Simulation summary

DFT-r2SCAN gives Yb6NpO12 (R-3) an effective density of states at the valence band edge at 300 K of 1.1e+21 cm^-3, a ΔE to next VB (same spin) of 0.00 eV and a depth of the opposite-spin valence-band top below the VBM of 0.34 eV. r²SCAN+rVV10 shifted to the HSE06 gap gives Pb2Rb2Te2Se (C2/m) a static index of refraction (electronic only) of 2.70, an optical permittivity ε_opt of 7.31, a 589 nm refractive index of 3.37, a birefringence in the long-wavelength limit of 0.482, a birefringence at 589 nm of 0.948 and a direct absorption onset at α = 1 μm⁻¹ of 1.46 eV. DFT-r2SCAN gives PuYAs2 (R-3m) a ρ × λ (worst axis) of 121 ×10⁻¹⁶ Ω m². DFT-r2SCAN predicts that AuCu6Ni2 (R-3m) has a formation energy per atom of 0.1 eV per atom. r²SCAN+rVV10 predicts that Rb2Mg5Sb4 (Cmcm) has a Mg–Sb nearest-neighbor distance of 2.79 Å and a Rb–Sb nearest-neighbor distance of 3.71 Å. DFT-r2SCAN predicts that Ni4La2GeP3 (P-4m2) has a density of states at the Fermi level of 0.52 per eV per atom. DFT-HSE06 gives Sr2As2O7 (C2/m) a computed smallest direct gap of 5.61 eV and a computed band-gap energy (incl. SOC) of 5.54 eV. r²SCAN+U+rVV10 gives C3H7CoNO7 (P212121) an elastic stiffness C44 of 22.0 GPa, an elastic stiffness C55 of 11.3 GPa and an elastic stiffness C66 of 30.3 GPa. DFT-r2SCAN predicts that TiZr2 (Pnma) has an imaginary dielectric function ε2 (interband only) at 3 eV of 16 and an imaginary dielectric function ε2 (interband only) at 5 eV of 7.5. r²SCAN+U gives PuBaCsBr6 (P-31c) a local magnetic moment on Pu of 4.81 μ_B. DFT-r2SCAN predicts that Zn3Ag4CaSr2 (P-4m2) has an imaginary dielectric function ε2 (interband only) at 3 eV of 3.8 and an imaginary dielectric function ε2 (interband only) at 5 eV of 2.9. r²SCAN shifted to the HSE06 gap gives SrTlLiF6 (P312) a direct absorption onset at α = 1 μm⁻¹ of 6.09 eV, a computed offset of the absorption onset above the band gap of 0.42 eV, a direct absorption onset at α = 10 μm⁻¹ of 6.49 eV, a direct absorption coefficient at 589 nm of 0.00 per μm and a photovoltaic efficiency limit of a 0.5 μm film from direct optical transitions of 0.0 %.